Formula, Case, Theory, Remark, "Lower-bound log₁₀ uptake-rate ratio, TiN(100)/Si3N4, at 150 °C", "Upper estimate of the log10 relative uptake rate, TiN (100) versus Si3N4, at 150 °C"
bare (100)-oriented TiN relative to amorphous Si3N4 with surface group densities of 4.3 nm⁻² for NH2 and 4.3 nm⁻² for NH, "initial uptake of (2,4-dimethylpentadienyl)(ethylcyclopentadienyl)ruthenium after the inhibitor butanal (100 Pa; a full layer wherever it stays), at 10 Pa precursor", transition-state theory on optB88-vdW//r2SCAN+rVV10 (no better than guessing on published processes), "r2SCAN+rVV10 missed its lab check on sticking probabilities; first steps on ideal surfaces, not a film's selectivity; one patch of a glass that a learned potential made; the limits are for a further step that takes 1 s or no time; the slab has a lower form; this approach missed its lab check on selectivity; uptake on Si3N4 may be too low; uptake on TiN(100) may be too low", -63.7, -55.7